Simulation summary

| compound | case | theory | remark | adsorption energy of the intact molecule, negative when bound [eV] |
|---|---|---|---|---|
| amorphous Al2O3 with 7.2 OH per nm² | MoCl5 adsorbed on a full inhibitor layer of methanesulfonic acid (bound by MeSO3H + OH* → CH3SO3* + H2O; 3.6 per nm²), less one molecule per cell,, 1.11 nm² cell | optB88-vdW//r²SCAN+rVV10 | not checked against measurements; includes a rearrangement of the surface; one patch of a glass that a learned potential made; the adsorbed precursor has a lower state, perhaps behind a barrier; the slab has a lower form | -1.20 |
| amorphous SiO₂ with 4.1 OH/nm² | tricarbonyl(2,3-dimethylbutadiene)ruthenium adsorbed on a full inhibitor layer of (dimethylamino)trimethylsilane (bound by SiMe3(NMe2) + H* → SiC3H9* + C2H7N; 2.8 per nm²), less one molecule per cell,, cell footprint 1.45 nm² | r²SCAN+rVV10 | not checked against measurements; one patch of a glass that a learned potential made; the slab has a lower form | -0.65 |
| non-crystalline Si₃N₄ with 4.3 surface NH₂ and 4.3 surface NH per square nanometer | imidazole adsorbed, cell footprint 1.16 nm² | ωB97M-V//r²SCAN+rVV10 | not checked against measurements; one patch of a glass that a learned potential made; the slab has a lower form | -0.96 |
| bare Mo(110) | MoO2Br2 adsorbed, 1.12 nm² cell | r²SCAN+rVV10 | the adsorbed molecule has a nearly broken bond | -5.66 |
| bare W(110) slab | H2O adsorbed on a full inhibitor layer of methoxytrimethylsilane (bound by SiMe3(OMe) → SiC4H11O* + ½ H2; 2.7 per nm²), cell footprint 1.48 nm² | RPBE//r²SCAN+rVV10 | r2SCAN+rVV10 missed its lab check on layers' densities and losses; some of the layer's molecules broke further as it was packed | 0.35 |
| bare Pt(111) slab | tetrakis(dimethylamido)hafnium adsorbed on a full inhibitor layer of (dimethylamino)trimethylsilane (bound by SiMe3(NMe2) → SiC5H14N* + ½ H2; 1.8 per nm²), less one molecule per cell,, cell footprint 1.67 nm² | optB88-vdW//r²SCAN+rVV10 | not checked against measurements | -2.91 |
| amorphous HfO₂ with 6.7 OH/nm² | H2O adsorbed on a full inhibitor layer of CF3COOH (bound by CF3COOH + OH* → C2O2F3* + H2O; 4.2 per nm²), cell footprint 1.19 nm² | HSE06-D3(BJ)//r²SCAN+rVV10 | r2SCAN+rVV10 missed its lab check on layers' densities and losses; one patch of a glass that a learned potential made | -1.13 |
| bare Cu(111) slab | triethylaluminium adsorbed, cell footprint 0.88 nm² | optB88-vdW//r²SCAN+rVV10 | not checked against measurements; crowded by its periodic images | -1.10 |